Calculated properties

* α-AlF3(11-20), ligand transfer F* + Sn(acac)2 → acac* + SnF(acac), which hands acac to a top Al atom (originally bonded to 5 F), 1.39 nm² cell: HSE06-D3(BJ)//r²SCAN+rVV10 (remark: not checked against measurements) adsorption energy of the reactant in the initial state, negative when bound -2.32 eV, ΔE_rxn (separated reactants → separated products) -1.74 eV, reaction energy before product desorption, relative to the separated reactants -1.82 eV, energy change on desorption of the gaseous product 0.07 eV
* reactant complex of the gas-phase insertion Al(CH3CH(CH3)O)(CH3)2 + SiH2 → Al(CH3CH(CH3)O)(SiH2CH3)(CH3), spin-zero state: PBE0-D3(BJ)//ωB97X-D3(BJ) (remark: not checked against measurements) enthalpy relative to the separated reactants at 298 K -80.8 kJ mol⁻¹
* monoclinic HfO₂, Li interstitial defect, total magnetization (μB): 1 for q = 0, 0 for q = -1: r2SCAN meta-GGA (remark: one charge is never the lowest (negative U); one charge would lose its carrier to a band; the host also self-traps holes; such values missed their lab check) PL FWHM (0 K, hole capture, initial charge -1) 0.46 eV
* aqueous reaction in which H₂O₂ oxidizes the germanium cluster model GeH(GeH₃)₂-H at its Ge–H bond, no further explicit waters, etchant at 1 mol/L, one-step oxidation: LC-ωPBE-D3(BJ)/SMD//B3LYP-D4 (remark: this method missed its lab check) G(reactant complex) − G(separated reactants) at 25 °C 23.8 kJ mol⁻¹, Gibbs energy ΔG of the post-reactive complex relative to the reactants at infinite separation (25 °C) -340.9 kJ mol⁻¹
* amorphous Al₂O₃ with 7.2 OH per 100 Å² of surface, reaction [C5H7O2]* + MoOCl4 → Cl* + [C5H7O2]MoOCl3* at a full inhibitor layer of acetylacetone (enol) (bound by Hacac + OH* → C5H7O2* + H2O; 3.6 per nm²), 1.11 nm² periodic slab model: r²SCAN+rVV10 (remark: not checked against measurements; a higher saddle may lie on the way; an unconfirmed saddle; one patch of a glass that a learned potential made; the slab has a lower form) ETS − E(separated reactants) 2.19 eV
* Si(100)-2×1:H, with a single H on every dimer atom, reaction Si-H* + HfCp(NMe2)3 → Si-Hf(C5H5)(NMe2)2* + HNMe2 (HfCp(NMe2)3 = (cyclopentadienyl)tris(dimethylamido)hafnium), 1.18 nm² periodic slab model: r²SCAN+rVV10 (remark: not checked against measurements) ΔEr for forming the adsorbed products from the non-interacting reactants -0.53 eV, ΔE_rxn (separated reactants → separated products) -0.13 eV, gaseous product desorption energy 0.40 eV
* the gas-phase dissociative ionization e⁻ + SeH(OtBu) → Se(OtBu) + H⁺ + 2 e⁻: r²SCAN-D4//ωB97X-D3(BJ) (remark: not checked against measurements) thermochemical threshold Eth(0 K) 16.46 eV
* reduced-density amorphous InGaZnO₄ (ρ = 5.53 g cm⁻³), O atom (bonded to 2 Ga and 1 Zn; 2.77 Å from the defect) at interstitial H (charge -1; as a hydroxyl; nearest metals Zn at 2.5 Å, Ga at 2.6 Å, In at 2.7 Å, Zn at 2.8 Å and Ga at 3.0 Å): HSE06 on r²SCAN geometries (remark: such values missed their lab check; a learned potential made the glass; the structure isn't a minimum in HSE06; metals trap two of the electrons, and in HSE06 such forms are almost never as stable as charge +1; includes a lasting rearrangement of the glass) ¹⁷O quadrupole coupling C_Q (eQV_zz/h) 5.21 MHz
* bare Mo(110) slab, O atom (in C10H14CuO4; bonded to C, and to 2 Mo of the surface; O-C 1.45 Å, O-surface Mo 2.10 to 2.18 Å) of the adsorbed product of the step Cu(acac)2 → Cu(acac)* + acac*, at a coverage of 0.89/nm²: RPBE ΔSCF on r²SCAN+rVV10 geometries (remark: not checked against measurements; the product may have lower forms) XPS chemical shift of O 1s vs. O bonded to 2 H in H₂O(g) (adsorbate-free surface work function added) -4.34 eV
* loss of one H atom from adsorbed CH₃CCH₃ to the Ni/Si-terminated NiSi(111) surface, leaving CH₃CCH₂* and H*: RPBE//rev-vdW-DF2 (remark: not checked against measurements) reaction energy with each species adsorbed separately -0.97 eV
* wurtzite BeO, missing Be atom next to a H interstitial defect, ground-state configuration in each charge state: r2SCAN meta-GGA (remark: not checked against measurements) lowest eigenvalue of the elastic dipole tensor in charge state 0 (positive for lattice expansion) 1.1 eV, intermediate principal elastic dipole component, charge 0 (sign convention: positive = expansive) 2.9 eV, highest principal component of the elastic dipole tensor, P_max (charge state 0, positive for expansion of the host) 5.2 eV
* the reaction CH3C(O)CHC(CH2)O* → CH2C(O)CHC(CH2)O* + H* on Ru(10-15): harmonic transition-state theory on RPBE//rev-vdW-DF2 lg(k_fwd/s⁻¹) at 200 °C 8.5, lg(k_fwd/s⁻¹) at 300 °C 9.2, lg(k_fwd/s⁻¹) at 400 °C 9.6, log10 of the reverse rate constant in s⁻¹ at 300 °C, per site at unit coverages 5.4
* ligand substitution reaction [Ru(H₂O)₆]³⁺ + C₂H₃N₃ → [Ru(C₂H₃N₃)(H₂O)₅]³⁺ + H₂O in water, ligand, in any protonation state: 1,2,4-triazole: r²SCAN-D4/SMD//B3LYP-D4 with 12 explicit outer waters (remark: the same calculation in ωB97M-V/SMD missed its lab check; the method's mean absolute error on like measurements is 1.9 log units) common logarithm of the equilibrium binding constant at 25 °C 7.0
* F interstitial in amorphous In-Ga-Zn-O (In:Ga:Zn = 1:2:1), fluoride site at q = -1, bond lengths F–Zn 2.05 and 2.14 Å, F–In 2.38 Å, EF at the CBM, relative to ½F₂: DD-PBE0 (remark: a learned potential made the glass; not checked against measurements; one site in one model) E_f (q = -1) -3.75 eV
* W(110) (clean surface), reaction IiPr → C9H15N2* + H* (by C-H scission; IiPr = 1,3-diisopropylimidazol-2-ylidene), 1.13 nm² periodic slab model: r²SCAN+rVV10 dTS(C–H) of the bond cleaved in the reaction 1.46 Å, TS imaginary frequency (lower bound) 1116 cm-1, zero-point energy difference between the transition state and the separated reactants -0.21 eV
* wet-etch step in which aqueous HF₂⁻ breaks the Sn-O bond of the SnO₂ cluster model Sn(OH)₃-OSn(OH)₃, 3 additional explicit water molecules, 1 M etchant, pathway in which the metal first binds the incoming group: LC-ωPBE-D3(BJ)/SMD//B3LYP-D4 (remark: this method missed its lab check; includes the metal's uptake of water; the metal may hold too few waters; forms with a further bridge, which can be much lower, were left out) G(reactant complex) − G(separated reactants) at 25 °C -44.8 kJ mol⁻¹, first transition-state free energy with respect to infinitely separated reactants (tin–fluorine bond formation and hydrogen transfer, 25 °C) -32.6 kJ mol⁻¹, ΔG(INT1) at 25 °C relative to separated reactants (scissile bond intact, incoming non-water ligand coordinated to the metal) -81.9 kJ mol⁻¹, relative Gibbs energy of TS2 (Sn-F formation and H transfer, 25 °C, separated reactants = 0) -46.2 kJ mol⁻¹, relative Gibbs energy ΔG of INT2 (bond uncleaved, incoming non-water group bound to the metal, 25 °C, separated reactants as zero) -113.6 kJ mol⁻¹, Gibbs free energy of TS3 (Sn-O bond cleavage) relative to the separated reactants at 25 °C -69.1 kJ mol⁻¹
* loss of one H atom from adsorbed PH₂ to the Al/Ir-terminated IrAl(110) surface, leaving PH* and H*: rev-vdW-DF2 (remark: this method missed its lab check; the saddle is mainly another motion than the bond's breaking) forward activation barrier from the adsorbed reactant 0.71 eV
* F occupying the oxygen site in amorphous 1:4:1 In-Ga-Zn oxide, O site, d(Ga–O) = 1.83, 1.92, 2.15 Å in the defect-free cell: DD-PBE0 (remark: a learned potential made the glass; not checked against measurements; one site in one model) Ec − ε(+/−) 0.07 eV
* net deposition reaction Mo(PF₃)₆ (g) + 4 SiH₃Cl (g) -> MoSi₂ (s) + 6 PF₃ (g) + 2 SiCl₂ (g) + 6 H₂ (g): r²SCAN+rVV10//rev-vdW-DF2 (remark: this method missed its lab check, putting depositions too far uphill) electronic energy change of the reaction, ΔE 5.86 eV, thermodynamic driving force as ΔG of reaction at 200 °C, each gas at 1 bar -0.93 eV, thermodynamic driving force as ΔG of reaction at 300 °C, each gas at 1 bar -2.19 eV, thermodynamic driving force as ΔG of reaction at 400 °C, each gas at 1 bar -3.45 eV
* antipolar Pbca phase of HfO₂ with Al substituted on 6.25% of the cation sites and 1.56% of the O sites vacant for charge compensation, coherent with the (001) plane of the polar phase at 0% biaxial strain, in its own most stable orientation, one SQS supercell (Hf₃₀Al₂O₆₃): r²SCAN+rVV10 (remark: not checked against measurements) energy relative to the polar orthorhombic Pca2_1 film -1.9 meV per formula unit
* SrTiO₃ (perovskite, 8 f.u. cell, 4 Ca in place of Sr), one quasi-random cell, (001) film clamped to the lattice of LaNiO3, space group Pm, pseudocubic axes a ≤ b: PBEsol on r²SCAN+rVV10 geometries (remark: not checked against measurements; for one orientation of the dopants) mean Z*aa(Sr) 2.52 e, mean strontium dynamical effective charge along the b axis 2.48 e, mean Sr Born charge Z* parallel to the c axis 2.60 e, mean Z*aa(Ca) 2.49 e, mean calcium dynamical effective charge along the b axis 2.60 e, mean Ca Born charge Z* parallel to the c axis 2.49 e
* Ta2N (space group P-31m), Ni migration by the vacancy mechanism, on Ta's site, paired with a vacancy of Ta: optB86b-vdW on r²SCAN geometries (remark: not checked against measurements; activation energies built on it missed their lab check) barrier to migration parallel to the (001) plane 3.12 eV, upper-bound activation energy for migration in three dimensions 3.22 eV
* GeSi3 (space group P-4m2), Ba on Ge's site, an ordered alloy: HSE06 hybrid DFT (remark: a charge may not be stable; this method missed its lab check) ε(−/2−) − Ev 0.90 eV, Ec − ε(−/2−) 0.02 eV
* the gas-phase reaction InH2(OMe) → InH3 + HCHO: ωB97M(2)//PBE0-D3(BJ) (remark: not checked against measurements) one-step enthalpy of the transition state relative to the reactants at 298 K 124.6 kJ mol⁻¹
* IrSi deposition on the Si-terminated (011) face of IrSi (indexed with b < a < c) by thermal ALD with successive exposures to Ir(CH₂CHCH₂)(CO)₃, SiHCl₃ and H₂, doses: 10 Pa for 2 s then 100 Pa for 10 s then 100 Pa for 10 s, with 5 s purges: a mean-field microkinetic model on RPBE//rev-vdW-DF2 (worse than guessing on published processes) (remark: this model missed its lab check; growth from the precursor alone may be false; the model has no sink for the precursor's carbon, so any that stays limits growth; unlimited, CVD-like growth from an endless supply of gas, off the film's composition, with solid C favoured) net areal density of Ir atoms added per cycle at 300 °C 11 atoms/nm², net areal density of Si atoms added per cycle at 300 °C 0.044 atoms/nm², net areal density of Ir atoms added per cycle at 400 °C 350 atoms/nm², net areal density of Si atoms added per cycle at 400 °C 0.75 atoms/nm²
* amorphous HfO2 on amorphous InGaZn4O7, mean line of the regular Zn atoms inside the amorphous InGaZn4O7 in a stack: PBEsol on HSE06 geometries (remark: one small model of the interface) SD of the initial-state Zn 2p CLS over atomic sites 0.21 eV
* gaseous Ir(C5Me5)(CO), name: carbonyl(pentamethylcyclopentadienyl)iridium: ωB97M-V//ωB97X-D3(BJ) (remark: a ground state's spin is unsure) energy change on structural relaxation of the cation after vertical ionization -0.26 eV, anion relaxation energy (E_relaxed − E_neutral geometry) -0.21 eV
* RuAl(110) surface carrying 1.0 adsorbed chlorine atoms per nm², with no adsorbates beforehand, in-plane supercell area: 1.00 nm2: r²SCAN+rVV10 (remark: r2SCAN+rVV10's magnetism here may be an artefact) number of broken back bonds per cell 0.0
* cobalt impurity at the Σ5 (310)[001] symmetric tilt boundary in fcc copper, Cu-site substitution, solute areal density 1.24 nm⁻²: LDA + Landauer transport (remark: the same calculation in r2SCAN missed its lab check on pure metals' clean boundaries; the functionals differ widely on the added resistance; what a magnetic solute adds depends strongly on the functional; may not be converged) excess specific resistance relative to the clean boundary 0.101 fΩ m², specific resistance 0.250 fΩ m², mean electron reflectivity 22.3 %, Landauer conductance divided by cross-sectional area 0.8922 ×10¹⁵ S/m²
* amorphous SiO2 with 4.1 OH per nm², band of the torsion of OH bonded to Si (one mode per cell) at the reacting site before the step O-H* + O-Hf(NEtMe)3* → (O)2Hf(NEtMe)2* + HNEtMe (earlier: Hf(NEtMe)4 binds at O-H and loses NEtMe as HNEtMe), 1.5 nm² cell: r²SCAN+rVV10 (remark: not checked against measurements; one small patch, and a learned potential made the glass) IR band intensity per simulation cell (electric field along the surface normal) 1.2 km/mol
* polar orthorhombic (Pca21) Hf0.5Zr0.5O2 with Dy on 6.25% of the cation sites and compensating vacancies on 1.56% of the O sites, stress-free, one quasi-random Hf15Zr15Dy2O63 cell: DFT-LDA (remark: not checked against measurements; 4f levels left out) calculated Eg (counting any defect levels) 3.3 eV
* an isolated pair of neutral Sb and Te atoms, lowest electronic state found: scalar-relativistic r²SCAN ε_HOMO(R = 0.8 Å) -3.23 eV, ε_HOMO(R = 0.9 Å) -2.12 eV, ε_HOMO(R = 1 Å) -2.23 eV, ε_HOMO(R = 1.1 Å) -2.43 eV, ε_HOMO(R = 1.2 Å) -2.63 eV, ε_HOMO(R = 1.3 Å) -2.81 eV